Simulation summary

Pm-3m BaSnO3(110) on F-43m BP(110) / r2SCAN+rVV10 / work of separation: 2.32 J/m² / shortest distance across: 1.44 Å / interface dipole: -1.46 eV
Ca3WO6(001) [P21/c]/HfO2(001) [P42/nmc] / r2SCAN+rVV10 / work of separation: 1.84 J/m² / shortest distance across: 2.03 Å / interface dipole: -2.55 eV
Ba0.5Sr0.5Hf0.5Sn0.5O3/PbZr0.5Hf0.5O3 heterostructure on LaInO3(001) / a dielectric-dependent hybrid + SOC / hole barrier from the first layer into the second: -1.28 eV / calculated first layer's gap: 6.54 eV / calculated second layer's gap: 3.45 eV
YPd3(100) [Pm-3m]/NiO(100) [Fm-3m] interface / r2SCAN+rVV10 with HSE06 band edges (remark: this method failed a lab check: a barrier's change between two metals on one substrate) / electron barrier: 2.31 eV / hole barrier: 2.31 eV
Pbca HfO2(010) on Fm-3m ZrO2(110), fit 2 / r2SCAN+rVV10 / work of separation: 2.16 J/m² / shortest distance across: 1.97 Å / interface dipole: 2.31 eV
Bi2Te2S(0001) [R-3m]/HfZrO4(001) [P-1] [baddeleyite (001)] / r2SCAN+rVV10 / work of separation: 0.353 J/m² / shortest distance across: 3.00 Å / interface dipole: -0.425 eV
1L-ZrS3 supported on Cu(111) / r2SCAN+rVV10 with HSE06 band edges (remark: the sheet didn't stay whole; this method failed a lab check: a barrier's change between two contacts, against spectra) / electron barrier: 0.173 eV / hole barrier: 1.85 eV
1L-Bi2Te2S/1L-TiNBr / r2SCAN+rVV10 (remark: unreliable, as it has next to no gap) / binding energy: 11.7 meV/Å² / spacing: 3.63 Å / interface dipole: -0.0466 eV
SiGe (Ge fraction 0.90625)/HgZnS (Hg fraction 0.3125) heterostructure on GaAs(110) / HSE06 + SOC / hole barrier from the first layer into the second: 1.60 eV / calculated first layer's gap: 0.745 eV / calculated second layer's gap: 1.91 eV
Ba3SnO(100) [Pm-3m]/Ba2HfS4(001) [I4/mmm] interface / r2SCAN+rVV10 with HSE06 band edges (remark: this method failed a lab check: a barrier's change between two metals on one substrate) / electron barrier: -0.962 eV / hole barrier: 2.59 eV
TlInSe2(100) [I4/mcm] on top of GaAs(111)B [F-43m] / r2SCAN+rVV10 with HSE06 band edges / valence offset (film less substrate): -0.346 eV / conduction offset (film less substrate): -0.703 eV
SrGeSe2 [Pnma] / r2SCAN+rVV10 / calculated band gap: 0.92 eV
SrZr0.75Sn0.25O3/Ba0.5Ca0.5Zr0.25Hf0.75O3 heterostructure on Ba0.5Ca0.5Zr0.25Hf0.75O3(001) / a dielectric-dependent hybrid + SOC / hole barrier from the first layer into the second: -0.0334 eV / calculated first layer's gap: 6.25 eV / calculated second layer's gap: 5.90 eV
BaCl2(100) [Pnma] on top of ZnTe(110) [F-43m] / r2SCAN+rVV10 with HSE06 band edges / valence offset (film less substrate): -3.30 eV / conduction offset (film less substrate): 0.918 eV
Zr3GeO8(001) [I-42m] on top of C(100) [Fd-3m] / r2SCAN+rVV10 with HSE06 band edges / valence offset (film less substrate): -2.88 eV / conduction offset (film less substrate): -2.47 eV
Bi2O2Te(112) [I4/mmm] on top of Si(111) [Fd-3m], coincidence cell 2 / r2SCAN+rVV10 with HSE06 band edges / valence offset (film less substrate): -0.115 eV / conduction offset (film less substrate): -1.03 eV
ZnSe(100) [F-43m] on top of LaCuO2(01-12) [R-3m] / r2SCAN+rVV10 with HSE06 band edges / valence offset (film less substrate): 1.02 eV / conduction offset (film less substrate): -0.460 eV
Hf3SiO8 [P-43m] / G0W0 from r2SCAN (with r2SCAN's spin-orbit coupling added) / calculated least direct gap by G0W0 with spin-orbit coupling: 6.61 eV / calculated excess of the least direct gap over the band gap by G0W0 with spin-orbit coupling: 0.04 eV
TaB2(10-11) [P6/mmm]/Y2O3(110) [Ia-3] interface / r2SCAN+rVV10 with HSE06 band edges (remark: this method failed a lab check: a barrier's change between two metals on one substrate) / electron barrier: 1.84 eV / hole barrier: 3.84 eV
ZnS(100) [F-43m] on top of RbH(100) [Fm-3m] / r2SCAN+rVV10 with HSE06 band edges / valence offset (film less substrate): -0.674 eV / conduction offset (film less substrate): -1.17 eV
MgPdF6(01-12) [R-3] on top of ZnO(10-10) [P63mc] / r2SCAN+rVV10 with HSE06 band edges / valence offset (film less substrate): -2.75 eV / conduction offset (film less substrate): -1.03 eV
ScAl3(100) [Pm-3m]/HfSiO4(110) [I41/amd] interface / r2SCAN+rVV10 with HSE06 band edges (remark: this method failed a lab check: a barrier's change between two metals on one substrate) / electron barrier: 1.96 eV / hole barrier: 5.33 eV
1L-MoSe2/1L-HfSe2 / HSE06 with r2SCAN's spin-orbit shift / calculated lower sheet's gap: 1.13 eV / calculated upper sheet's gap: 1.79 eV
In0.125Al0.875As0.6875P0.3125/AlGaAs (Al fraction 0.5625) heterostructure on GaP0.875Sb0.125(001) / HSE06 + SOC / electron barrier from the first layer into the second: 0.256 eV / hole barrier from the first layer into the second: -0.313 eV / calculated first layer's gap: 1.79 eV / calculated second layer's gap: 1.74 eV
β-Al0.5In0.5GaO3/β-In0.5Ga1.5O3 on β-In0.25Ga1.75O3(010) / a dielectric-dependent hybrid + SOC / electron barrier from the first layer into the second: -0.380 eV / calculated first layer's gap: 4.69 eV / calculated second layer's gap: 4.45 eV
CaTe(100) [Fm-3m] on top of RuTe2(100) [Pa-3] / r2SCAN+rVV10 with HSE06 band edges / valence offset (film less substrate): 0.141 eV / conduction offset (film less substrate): 1.46 eV
MoTe2(0001) [P63/mmc]/BaAu2O4(100) [I41/a] / r2SCAN+rVV10 / work of separation: 0.869 J/m² / shortest distance across: 2.00 Å / interface dipole: -0.115 eV
P-6m2 WC(11-20) on P-62m Pd2Si(11-21) / r2SCAN+rVV10 / work of separation: 3.39 J/m² / shortest distance across: 1.88 Å / contact potential: -0.373 eV
1L-WSe2/1L-Mo0.75W0.25Te2 / r2SCAN+rVV10 / binding energy: 17.3 meV/Å² / spacing: 3.73 Å / interface dipole: 0.0433 eV
amorphous Ta0.7Hf0.3O2.35 on 4H-SiC / dielectric-dependent PBE0 (remark: a learned potential made the glass) / calculated insulator gap: 5.75 eV
TaN(10-10) [P-62m]/ZnTiO3(0001) [R-3] / r2SCAN+rVV10 / shortest distance across: 1.95 Å / interface dipole: 0.507 eV
PbI2(0001) [P63mc] [4H polytype]/RbPrSe2(0001) [R-3m] / r2SCAN+rVV10 / work of separation: 0.177 J/m² / shortest distance across: 3.81 Å / interface dipole: 1.17 eV